Computed values

Calculations on Ba3ZnTiWO9 (space group P63mc) with r2SCAN meta-GGA (remark: signs depend on the cell's orientation) yield a Pockels coefficient (r33) of 1.94 pm/V, a Pockels coefficient (r51) of -0.41 pm/V and a Pockels coefficient (r13) of -0.13 pm/V. With r2SCAN meta-GGA, we obtain for AgB4O6F (space group C2) (remark: signs depend on the cell's orientation) a Pockels coefficient (r41) of 0.15 pm/V and a Pockels coefficient (r32) of -0.08 pm/V. With r2SCAN meta-GGA, we obtain for YAsO3 (space group R3m) (remark: signs depend on the cell's orientation) a Pockels coefficient (r22) of -3.37 pm/V, a Pockels coefficient (r33) of -3.06 pm/V, a Pockels coefficient (r13) of 1.20 pm/V and a Pockels coefficient (r51) of 0.75 pm/V. With r2SCAN meta-GGA, we obtain for wurtzite-kesterite Cu2ZnSiS4 (remark: signs depend on the cell's orientation) a Pockels coefficient (r62) of -0.49 pm/V, a Pockels coefficient (r53) of -0.33 pm/V, a Pockels coefficient (r31) of -0.31 pm/V and a Pockels coefficient (r33) of -0.22 pm/V. With r2SCAN and r2SCAN+rVV10, we obtain for DyAl3Cl12 (space group P3112) (remark: signs depend on the cell's orientation) a Pockels coefficient (r41) of 0.27 pm/V and a Pockels coefficient (r22) of 0.18 pm/V. With r2SCAN and r2SCAN+rVV10, we obtain for Cd3Se2S (space group Cc) (remark: signs depend on the cell's orientation) a Pockels coefficient (r33) of 4.19 pm/V, a Pockels coefficient (r11) of -2.98 pm/V, a Pockels coefficient (r62) of 2.97 pm/V, a Pockels coefficient (r21) of 2.96 pm/V, a Pockels coefficient (r42) of -2.13 pm/V and a Pockels coefficient (r23) of -2.11 pm/V. With r2SCAN meta-GGA, we obtain for Ca3Ti2O7 (space group Cmc21) (remark: signs depend on the cell's orientation) a Pockels coefficient (r33) of 33.9 pm/V, a Pockels coefficient (r23) of 17.4 pm/V, a Pockels coefficient (r42) of 17.1 pm/V, a Pockels coefficient (r13) of 9.49 pm/V and a Pockels coefficient (r51) of 1.66 pm/V. Calculations on Sr2P6O17 (space group P21) with r2SCAN meta-GGA (remark: signs depend on the cell's orientation) yield a Pockels coefficient (r22) of 1.59 pm/V, a Pockels coefficient (r32) of 0.43 pm/V, a Pockels coefficient (r61) of -0.23 pm/V, a Pockels coefficient (r63) of 0.20 pm/V, a Pockels coefficient (r41) of 0.18 pm/V and a Pockels coefficient (r12) of -0.11 pm/V. With r2SCAN and r2SCAN+rVV10, we obtain for ZnInAlTe2Se2 (space group P1) (remark: signs depend on the cell's orientation) a Pockels coefficient (r63) of 4.63 pm/V, a Pockels coefficient (r52) of 3.72 pm/V, a Pockels coefficient (r41) of 3.66 pm/V, a Pockels coefficient (r11) of 0.87 pm/V, a Pockels coefficient (r53) of 0.78 pm/V and a Pockels coefficient (r42) of -0.69 pm/V. Calculations on SrLaGaO4 (space group I4mm) with r2SCAN meta-GGA (remark: signs depend on the cell's orientation) yield a Pockels coefficient (r33) of -3.20 pm/V, a Pockels coefficient (r51) of 1.51 pm/V and a Pockels coefficient (r13) of 1.48 pm/V. Calculations on MgZnTe2 (space group Pmc21) with r2SCAN and r2SCAN+rVV10 (remark: signs depend on the cell's orientation) yield a Pockels coefficient (r33) of -2.72 pm/V, a Pockels coefficient (r23) of 1.31 pm/V, a Pockels coefficient (r42) of 1.25 pm/V, a Pockels coefficient (r13) of 1.20 pm/V and a Pockels coefficient (r51) of 1.04 pm/V. Calculations on Tl4GeS4 (space group Cc) with r2SCAN and r2SCAN+rVV10 (remark: signs depend on the cell's orientation) yield a Pockels coefficient (r53) of 0.73 pm/V, a Pockels coefficient (r62) of 0.59 pm/V, a Pockels coefficient (r23) of 0.44 pm/V and a Pockels coefficient (r21) of 0.41 pm/V. With r2SCAN and r2SCAN+rVV10, we obtain for As2Se5 (space group Fdd2) (remark: signs depend on the cell's orientation) a Pockels coefficient (r51) of 5.14 pm/V, a Pockels coefficient (r42) of -3.71 pm/V, a Pockels coefficient (r23) of -3.23 pm/V, a Pockels coefficient (r13) of 2.14 pm/V and a Pockels coefficient (r33) of 1.50 pm/V. With r2SCAN meta-GGA, we obtain for BaCa(BO3)F (space group Cm) (remark: signs depend on the cell's orientation) a Pockels coefficient (r42) of 0.38 pm/V, a Pockels coefficient (r21) of -0.30 pm/V, a Pockels coefficient (r53) of 0.15 pm/V and a Pockels coefficient (r11) of -0.10 pm/V. Calculations on Ag2CdSiSe4 (space group I-42m) with r2SCAN and r2SCAN+rVV10 (remark: signs depend on the cell's orientation) yield a Pockels coefficient (r63) of 2.79 pm/V and a Pockels coefficient (r41) of 2.42 pm/V. With r2SCAN meta-GGA, we obtain for Ag2InAsS4 (space group P1) (remark: signs depend on the cell's orientation) a Pockels coefficient (r21) of 4.00 pm/V, a Pockels coefficient (r13) of 3.60 pm/V, a Pockels coefficient (r61) of 3.27 pm/V, a Pockels coefficient (r22) of 3.25 pm/V, a Pockels coefficient (r41) of -2.67 pm/V and a Pockels coefficient (r51) of 2.13 pm/V.